Compound, Space group, Functional, Remark, E_f [eV per atom]
IrAu2Zn5, I4/mmm, SOGGA, doubtful: it includes the strain energy of another functional's geometry, -0.2